Computed values

formula, case, theory, remark, result
bare (111)-oriented rhodium surface, "Cl atom (bonded to Mo, and to Rh of the surface; one of 2 alike) of intact adsorbed MoOCl4, adsorbate coverage of 1.01 per nm²", RPBE ΔSCF on r2SCAN+rVV10 geometries, "its lab check passed, but had no case like this; at best metastable, as a reacted form is lower", Cl 2p3/2 core-level binding energy relative to EF (calibrated against one experimental peak) 198.34 eV
reactant complex of the gas-phase reaction Ru(acac)2(CO) + SiH3NHSiH3 → RuH(N(SiH3)2)(acac)2(CO), singlet; second reactant: a molecular model of an imide bridge; surface modeled: silicon nitride; acac: acetylacetonate, ωB97X-D3(BJ), -, r(H–N) of the scissile bond 1.02 Å; Mayer bond order of the reaction's scissile H–N bond 0.88; r(Ru–H) for the bond made in the reaction 2.59 Å; MBO(Ru–H) for the bond formed during the reaction 0.03; r(Ru–N) for the bond made in the reaction 2.17 Å; MBO(Ru–N) for the bond formed during the reaction 0.42